First-principles data

[r2SCAN] AlLa₄ in #87: magnitude of the Al quadrupole coupling constant = 0.570 MHz, highest Al NQR frequency = 0.171 MHz